Computed values

PBEsol run on PaCl4 in #141, with the lattice vectors of PaBr4 (remark: without LO-TO splitting) finished: top zone-centre optical mode = 258 cm⁻¹
RPBE run on rock-salt NaBr in Fm-3m, at 6 GPa finished: calculated electronic band gap = 4.80 eV [experiment: NaBr (rock-salt, Fm-3m) at ambient pressure: band gap 7.5 eV (approximate)]
GW (G0W0 from PBE) run on RbCaInP2 in #115 finished: calculated direct gap E_g,dir = 1.716 eV
PBE run on SnC7 in #215 finished: crystallographic density D_x = 5.167 g/cm^3, average distance from each atom to its closest neighbor = 1.718 Å, a = 4.024 Å, average Sn-site bond length (4 nearest neighbors) = 1.952 Å
PBE run on Co4Zr2Si5 in #72 finished: maximum local spin moment = 0.000 μB
RPBE run on RuPt in #123 finished: lowest zone-centre optic mode frequency (negative when imaginary) = 148.0 cm⁻¹
PET-OMAD-S+D3(BJ) (machine-learned potential) run on In3GaSe3S in #156, (0001)-plane biaxial strain: -1.6% (remark: without LO-TO splitting) finished: top zone-centre optical mode = 295 cm⁻¹
GW (G0W0 from PBE) run on Na2PtH6 in #225 finished: calculated electronic band gap = 5.78 eV